Computed values

An O atom (in C6H14AlO2; bonded to C and Al; accepting an H bond from O; one of 2 alike) of the adsorbed product of the step O-H* + Al(OiPr)3 → O-Al(OiPr)2* + iPrOH on hydroxylated α-Al2O3(0001), with 15.3 bridging OH per nm² (coverage 0.73 per nm²) was studied in r²SCAN ΔSCF on r²SCAN+rVV10 geometries (remark: not checked against measurements; the product may have lower forms), where its core-level O 1s binding-energy shift (relative to O bonded to C and Al in gaseous Al(OiPr)3) equals -2.15 eV, its initial-state part of the O 1s shift (relative to O bonded to C and Al in gaseous Al(OiPr)3) equals -1.30 eV and its final-state (screening) part of the O 1s shift (relative to O bonded to C and Al in gaseous Al(OiPr)3) equals -0.85 eV.
Within HSE06 ΔSCF, an O atom (bonded to 1 O at 1.45 Å, 1 Ga at 1.97 Å and 1 In at 2.23 Å; 3.3 Å from the defect's centre; 3.2 Å into the amorphous InGa3Zn2O8 from the interface) at a Ga vacancy with added H (charge 0; 1.5 Å into the amorphous InGa3Zn2O8 from the interface) in a stack of amorphous Al2O3 on amorphous InGa3Zn2O8 (remark: atoms' shifts narrowly missed their lab check; one small model of the interface; includes a wider rearrangement of the stack; atoms move off their sites) is found to have an E_B(O 1s, with defect) − E_B(O 1s, same atom without defect) of 2.27 eV.
Within PBEsol ΔSCF on r²SCAN geometries, the Sr–Si complex (Sr_Hf–Si_Hf) in ordered Hf0.5Zr0.5O2 [Pc, no. 7] (polar orthorhombic phase, Hf and Zr in alternate (001) planes, charge -2, atom: O with 1 Si at 1.66 Å, 1 Zr at 2.16 Å and 1 Sr at 2.46 Å, 1.7 Å from the defect) (remark: such values missed their lab check) is found to have an O 1s XPS chemical shift vs. the equivalent site in the defect-free crystal of 0.13 eV and an O 1s binding energy minus its site-averaged value in the defect-free lattice of -0.10 eV.
Within PBEsol ΔSCF on r²SCAN+rVV10 geometries, a surface O atom (bonded to O and 5 La; 3.5 Å below the adsorbate-free surface's top heavy atom) beside reacted F2 (split into 2 × F (on La)) on hydroxylated hexagonal La2O3(0001) with a surface OH concentration of 10.0 × 10¹⁴ cm⁻² (surface coverage 0.83 nm⁻²) (remark: its lab check passed, but had no case like this; one of several forms of this termination; the surface is metastable, as it has a lower form; the substrate's O line converged slowly; other products may be lower; a little less sure, as it converged slowly) is found to have an O 1s CLS relative to the substrate component of 3.00 eV.
Cu at the Y position in cubic yttrium oxide [Ia-3, no. 206] (charge -2, on the Y site with 6 O at 2.25 to 2.33 Å, atom: O with 1 Cu at 1.90 Å and 3 Y at 2.24 to 2.33 Å, 1.9 Å from the defect) was studied in PBEsol ΔSCF on r²SCAN geometries (remark: such values missed their lab check), where its O 1s core-level shift relative to the perfect crystal equals -0.32 eV.
Within LAK ΔSCF on r²SCAN geometries, an O atom (of a hydroxyl; neighbours Zn at 2.04 Å (which has 4 O), Zn at 2.16 Å (6 O), Zn at 2.19 Å (4 O); H at 0.964 Å; 0.96 Å from the defect) at interstitial H (charge -1; as a hydroxyl; nearest metals Zn at 2.5 Å, Zn at 2.7 Å, Zn at 2.8 Å, Zn at 2.8 Å and Ga at 3.0 Å) in amorphous InGaZnO_x (In/Ga/Zn molar ratio 1/1/4) (remark: a learned potential made the glass; metals trap two of the electrons, and in HSE06 such forms are almost never as stable as charge +1; without the cell's charged background, about 0.2 eV higher per unit of positive charge) is found to have a core-electron binding energy shift ΔCEBE of O 1s from the O mean in the defect-free film of 0.95 eV.
An O atom (neighbours Zn at 2.03 Å (which has 5 O), Zn at 2.06 Å (5 O), In at 2.08 Å (5 O), In at 2.32 Å (5 O)) in amorphous InGaZnO_x (In/Ga/Zn molar ratio 5/1/3) (sample 6, generated by quenching, no defect introduced) was studied in HSE06 ΔSCF on r²SCAN geometries (remark: not checked against measurements; a learned potential made the glass), where its core-electron binding energy shift ΔCEBE of O 1s from the O mean in the defect-free film equals -0.26 eV.
Within r²SCAN ΔSCF, an O atom (neighbours Ga at 1.90 Å (which has 4 O), Ga at 1.90 Å (3 O), Ga at 1.97 Å (5 O); 2.42 Å from the defect) at an O vacancy holding one H (charge -1; as H on metal; the missing O was bonded to 3 Ga; nearest metals Ga at 1.7 Å, Ga at 1.8 Å, Ga at 2.2 Å, In at 3.2 Å and Ga at 3.4 Å) in amorphous In-Ga oxide (In:Ga = 1:5) (remark: not checked against measurements; a learned potential made the glass; metals trap two of the electrons, and in HSE06 such forms are almost never as stable as charge +1; without the cell's charged background, about 0.2 eV higher per unit of positive charge) is found to have a core-electron binding energy shift ΔCEBE of O 1s from the O mean in the defect-free film of 0.44 eV.
An O atom (bonded to H and O; donating an H bond to O) of intact adsorbed H2O2 on clean monoclinic HfO2(-111) surface (surface coverage 0.76 nm⁻²) was studied in PBEsol ΔSCF on r²SCAN+rVV10 geometries (remark: not checked against measurements; at best metastable, as a reacted form is lower; less sure, as electrons probably drifted into a level that the hole pulls down), where its O 1s binding energy shift relative to the O atom bonded to H and O in gas-phase H2O2 equals -2.86 eV.
Within LAK ΔSCF on r²SCAN geometries, an O atom (of a hydroxyl; neighbours Zn at 2.09 Å (which has 4 O), In at 2.19 Å (6 O), In at 2.34 Å (6 O); H at 0.986 Å; 0.99 Å from the defect) at interstitial H (charge +1; as a hydroxyl; nearest metals Zn at 2.4 Å, Zn at 2.4 Å, Zn at 2.6 Å, In at 2.6 Å and In at 2.9 Å) in amorphous In-Zn oxide (In:Zn = 1:3) (remark: a learned potential made the glass; without the cell's charged background, about 0.2 eV higher per unit of positive charge) is found to have a core-electron binding energy shift ΔCEBE of O 1s from the O mean in the defect-free film of 2.02 eV.
Within HSE06 ΔSCF on r²SCAN geometries, an O atom (neighbours Ga at 1.86 Å (which has 4 O), Ga at 1.86 Å (5 O), Zn at 1.93 Å (4 O)) in melt-quenched amorphous InGaZnO4 (quench rate 3 K/ps) (sample 6, generated by quenching, no defect introduced) (remark: not checked against measurements; a learned potential made the glass) is found to have a core-electron binding energy shift ΔCEBE of O 1s from the O mean in the defect-free film of 0.13 eV.
Within r²SCAN ΔSCF, Ga on Mg's site next to interstitial H in MgO [Fm-3m] (charge -2, atom: O with 5 Mg at 1.90 to 2.24 Å and 1 Ga at 2.32 Å, 2.1 Å from the defect) (remark: such values missed their lab check) is found to have an O 1s core-level shift relative to the perfect crystal of -2.06 eV, an initial-state component of the oxygen 1s XPS chemical shift, referenced to the defect-free host of -1.66 eV and a final-state contribution to the O 1s core-level shift relative to the perfect crystal of -0.40 eV.
An O atom (bonded to C; one of 5 alike) of intact adsorbed Mo(CO)6 on clean GaN(10-10) surface (surface coverage 1.01 nm⁻²) was studied in r²SCAN ΔSCF on r²SCAN+rVV10 geometries (remark: not checked against measurements), where its ΔE_B(O 1s) vs. O bonded to C in gas-phase molybdenum hexacarbonyl equals -1.24 eV, its initial-state part of the O 1s shift (relative to O bonded to C in gaseous hexacarbonylmolybdenum) equals 0.35 eV and its final-state (screening) part of the O 1s shift (relative to O bonded to C in gaseous hexacarbonylmolybdenum) equals -1.59 eV.
An O atom (bonded to O, and to Ge of the surface; one of 2 alike) of intact adsorbed O3 on clean Ge(100)-p(2×2) surface with asymmetric dimers (surface coverage 0.78 nm⁻²) was studied in PBEsol ΔSCF on r²SCAN+rVV10 geometries (remark: not checked against measurements; at best metastable, as a reacted form is lower; less sure, as electrons probably drifted into a level that the hole pulls down), where its BE(O 1s) − BE(O 1s, O bonded to O in O3 gas) equals -5.65 eV.
An added O atom (bonded to 1 O at 1.44 Å, 1 Si at 1.74 Å and 1 Hf at 2.18 Å; 0.3 Å into the amorphous HfO2 from the interface) at interstitial O (charge 0; 0.3 Å into the amorphous HfO2 from the interface) in a stack of amorphous HfO2 film on amorphous SiO2 was studied in HSE06 ΔSCF (remark: atoms' shifts narrowly missed their lab check; one small model of the interface; a lower structure may be missing), where its O 1s chemical shift from the average binding energy in the bulk-like region of the amorphous HfO2 in the absence of the defect equals 3.38 eV.
Within PBEsol ΔSCF on r²SCAN geometries, an O atom (bonded to 3 Hf at 2.09 to 2.16 Å and 1 Ti at 2.32 Å; bonded to the added Ti; 4.3 Å into the monoclinic HfO2(010) from the electrode's outer plane) at Ti on Hf's site (3.2 Å into the monoclinic HfO2(010) from the electrode's outer plane) in a stack of monoclinic-phase HfO2(010) capacitor with Mo(110) electrodes and 5.6 excess O atoms per nm² (remark: atoms' shifts narrowly missed their lab check; one small model of the interface; the shift's zero is unsure by a few tenths of an eV) is found to have an O 1s BE shift (zero at the mean line of defect-free monoclinic HfO2(010), 3–5.5 Å from the metal) of -0.19 eV, an O 1s binding energy shift due to initial-state effects, taking as reference the mean line 3 to 5.5 Å from the metal in the defect-free monoclinic HfO2(010) film of -0.08 eV and a final-state contribution to the O 1s core-level shift relative to the average line 3 to 5.5 Å from the metal in defect-free monoclinic HfO2(010) of -0.11 eV.